r²SCAN-D4//PBE0-D3(BJ) gives the gas-phase reaction SiCl3(NMe2) → SiHCl3 + MeN=CH2 (remark: not checked against measurements) a reaction enthalpy at 298 K of 168.9 kJ/mol. ωB97M(2)//PBE0-D3(BJ) predicts that the gas-phase reaction Fe(hfac)2 + H2O → Fe(OH)(hfac) + Hhfac (hfac: hexafluoroacetylacetonato) (remark: not checked against measurements) has a reaction enthalpy at 298 K of 119.6 kJ/mol. PBE0-D3(BJ) gives the gas-phase reaction Al(NEt2)3 + H2O → Al(NEt2)2(OH) + HNEt2 (remark: not checked against measurements) a reaction enthalpy at 298 K of -48.7 kJ/mol and a reaction entropy at 298 K and 1 bar of 46 J/(mol K). PW6B95-D3(BJ)//ωB97X-D3(BJ) predicts that the homogeneous gas reaction in which RhCl(PF₃)₂ oxidatively adds HI to afford RhHClI(PF₃)₂ (remark: the same calculation in ωB97M-V missed its lab check on transition metals' reaction enthalpies) has an enthalpy of reaction at 298 K of -91.7 kJ/mol. ωB97M(2)//PBE0-D3(BJ) predicts that the gas-phase reaction RuCp2 + H2O → RuCp(OH) + CpH (remark: not checked against measurements) has a reaction enthalpy at 298 K of 296.0 kJ/mol. CCSD(T)//ωB97X-D3(BJ) gives the gas-phase silylation GaF3 + SiH4 → Ga(SiH3)F2 + HF (remark: not checked against measurements) an enthalpy of reaction at 298 K of 32.0 kJ/mol. PBE0-D3(BJ) predicts that the gas-phase reaction W(OEt)5 → WH(OEt)4 + MeCHO (remark: not checked against measurements) has a reaction enthalpy at 298 K of 179.0 kJ/mol and a reaction entropy at 298 K and 1 bar of 187 J/(mol K). r²SCAN-D4//ωB97X-D3(BJ) gives the gas-phase reaction AlH(CH₃)₂ + H₂O₂ → Al(CH₃)₂(OOH) + H₂ an enthalpy of reaction at 298 K of -154.3 kJ/mol. rev-vdW-DF2//PBE0-D3(BJ) gives the gas-phase reaction Al(C2H5)2(acac) → Al(C2H5)(acac) + C2H5 (acac: acetylacetonate) (remark: not checked against measurements) a reaction enthalpy at 298 K of 296.4 kJ/mol. ωB97M-V//ωB97X-D3(BJ) predicts that the vapor-phase ligand metathesis of Al(CH₃)₃ with BH₃ giving AlH(CH₃)₂ and BH₂CH₃ (remark: not checked against measurements) has an enthalpy of reaction at 298 K of -12.3 kJ/mol, a free enthalpy of reaction ΔrG at 100 °C and 1 bar of -21.3 kJ/mol, a free enthalpy of reaction ΔrG at 200 °C and 1 bar of -24.0 kJ/mol, a free enthalpy of reaction ΔrG at 300 °C and 1 bar of -26.7 kJ/mol and a free enthalpy of reaction ΔrG at 400 °C and 1 bar of -29.5 kJ/mol. CCSD(T)//PBE0-D3(BJ) gives the gas-phase reaction CH3CHNC(CH3)NC(CH2)CH3 → CH3CHNC(CH3)NH + CH2CCH2 (remark: not checked against measurements) a reaction enthalpy at 298 K of 136.7 kJ/mol. ωB97M(2)//PBE0-D3(BJ) predicts that the gas-phase reaction CrO2(NMe2)2 → CrO2H(NMe2) + MeN=CH2 (remark: not checked against measurements) has a reaction enthalpy at 298 K of 152.5 kJ/mol.